Computed values

formula & system & method & remark & result \\
\hline
thermally activated ALD of Ir on iridium (111) with an IrCl(CO)$_3$ half-cycle followed by the AlH$_3$(N(CH$_3$)$_3$) half-cycle & doses: 10 Pa for 2 s then 100 Pa for 10 s, with 5 s purges & a mean-field microkinetic model on optB88-vdW//rev-vdW-DF2 (worse than guessing on published processes) & this model missed its lab check; the model has no sink for the precursor's carbon, so any that stays limits growth; growth, with solid IrAl favoured; the co-reactant alone keeps depositing its own metal; the outcome rests on a by-product's vapour pressure, which is very unsure & net number of Ir atoms deposited per unit area per cycle at 200 °C 11 atoms/nm² \\
AB-type thermal ALD process (A = Ir(acac)(CO)$_2$, B = SiH$_2$I$_2$) for IrSi on Si-terminated IrSi(011) in the b < a < c setting & doses: 10 Pa for 2 s then 100 Pa for 10 s, with 5 s purges, acac: acetylacetonate & a mean-field microkinetic model on optB88-vdW//rev-vdW-DF2 (worse than guessing on published processes) & this model missed its lab check; growth from the precursor alone may be false; the precursor already loosens a ligand as it lands; the model has no sink for the precursor's carbon, so any that stays limits growth; some by-products' volatility is assumed; saturation is unsure, as dense layers rebuild the surface; unlimited, CVD-like growth from an endless supply of gas, off the film's composition, with solid SiO2 favoured; the amount may depend on the film's assumed reach & net number of Ir atoms deposited per unit area per cycle at 400 °C 32 atoms/nm²; net number of Si atoms deposited per unit area per cycle at 400 °C 52 atoms/nm² \\